First-principles data

According to PBEsol+SOC, a thin (110)-oriented layer of ThSb (approximately 11 Å thick) has a density of states within about 0.2 eV of the Fermi level of 0.939 states/eV per atom.
According to LDA, CoZrGe in P4/nmm has a density of states within about 0.2 eV of the Fermi level of 0.907 states/eV per atom.
According to r²SCAN+SOC, InAuPdLa in R3m has a density of states within about 0.2 eV of the Fermi level of 0.607 states/eV per atom and a mean Fermi velocity of 5.159 10⁵ m/s.
At the vdW-DF3-opt1 level, Ga2Mo2Hf(101) surface in P4/mbm (film thickness 10.6 Å) shows a density of states within about 0.2 eV of the Fermi level of 0.596 states/eV per atom.
At the SG4 level, the (11-20) surface of HfZr3Sb2P2 in P3m1 (9.5 Å film) shows a density of states within about 0.2 eV of the Fermi level of 0.452 states/eV per atom.
At the PBEsol level, CuPt2(0001) surface in P6_3/mmc (film thickness 13.2 Å) (remark: doubtful) shows a density of states within about 0.2 eV of the Fermi level of 1.074 states/eV per atom.
According to PBEsol+D3(BJ), SnAs in P6_3/mmc has a density of states within about 0.2 eV of the Fermi level of 0.270 states/eV per atom and a mean Fermi velocity of 9.920 10⁵ m/s.
According to PBEsol, NiPt2Si4(11-20) surface in R-3m (film thickness 9.4 Å) has a density of states within about 0.2 eV of the Fermi level of 0.442 states/eV per atom.
According to LDA, BiZnTi in I4/mmm has a density of states within about 0.2 eV of the Fermi level of 0.692 states/eV per atom.
According to HISS, Sn3Nb4(101) surface in I4/mmm (film thickness 10.6 Å) has a density of states within about 0.2 eV of the Fermi level of 0.491 states/eV per atom.
According to PBEsol, Ni5FeMn4 in P4/mmm has a density of states within about 0.2 eV of the Fermi level of 0.778 states/eV per atom, a spin polarisation near the Fermi level of -54.84 %, a shear modulus (Hill average) of 56.26 GPa, a Young's modulus (Hill average) of 152.7 GPa, an elastic constant C11 of 246.6 GPa and an elastic constant C12 of 106.8 GPa.
At the vdW-DF-cx level, CoIrTa(10-10) surface in P6_3/mmc (film thickness 11.0 Å) shows a density of states within about 0.2 eV of the Fermi level of 0.740 states/eV per atom.
At the HSE06 level, PtCaGeSi2(100) surface in I4mm (film thickness 10.7 Å) shows a density of states within about 0.2 eV of the Fermi level of 0.277 states/eV per atom.
At the r2SCAN level, Co3Ta(0001) surface in P6_3/mmc (film thickness 8.2 Å) shows a density of states within about 0.2 eV of the Fermi level of 0.776 states/eV per atom, a spin polarisation near the Fermi level of -60.39 % and a largest spin moment on one atom of 1.408 μB.
According to r2SCAN, Cu4Pt5Mo(110) surface in P4/mmm (film thickness 5.8 Å) has a density of states within about 0.2 eV of the Fermi level of 0.752 states/eV per atom.
At the AM05 level, Pd3Ti3Ge2Si(10-10) surface in P-62m (film thickness 11.3 Å) shows a density of states within about 0.2 eV of the Fermi level of 0.869 states/eV per atom.
According to r2SCAN, a (110) film of Ca5ZnIn4 (about 8 Å thick, with Al for the outermost In) has a density of states within about 0.2 eV of the Fermi level of 0.645 states/eV per atom.
According to r2SCAN, the (110) surface of Ti4InGa in C2/m (11.4 Å film) has a density of states within about 0.2 eV of the Fermi level of 0.965 states/eV per atom.
At the r²SCAN+SOC level, RhIr4 in R-3m shows a density of states within about 0.2 eV of the Fermi level of 0.959 states/eV per atom.
At the HSE06 level, CuPtNb(11-20) surface in P-6m2 (film thickness 4.3 Å) shows a density of states within about 0.2 eV of the Fermi level of 0.747 states/eV per atom.
According to r2SCAN, Cu2Ag3Co(11-20) surface in P3m1 (film thickness 4.1 Å) (remark: doubtful) has a density of states within about 0.2 eV of the Fermi level of 0.369 states/eV per atom.
According to HSEsol, Sn4Cu in P4/nbm has a density of states within about 0.2 eV of the Fermi level of 0.376 states/eV per atom.
According to PBEsol, Sn2IrRhCa in P4/nmm has a density of states within about 0.2 eV of the Fermi level of 0.524 states/eV per atom.
At the r²SCAN+D3(BJ)-ATM level, ZnAu2Sc(110) surface in Fm-3m (film thickness 6.9 Å) shows a density of states within about 0.2 eV of the Fermi level of 0.443 states/eV per atom.